Computed values

[PBEsol] low-cristobalite SiO2(101) (single-silanol coverage: 4.9 nm⁻²), band of the O-H stretch of weakly hydrogen-bonded OH bonded to Si (one mode per cell) at the reacting site after the step O-H* + Ir(MeCp)(chd) → O-Ir(chd)* + MeCpH (chd = 1,3-cyclohexadiene), in-plane cell area of 1.6 nm² (remark: not checked against measurements; the product may have lower forms): infrared intensity (per cell, field normal to the surface) = 0.8 km/mol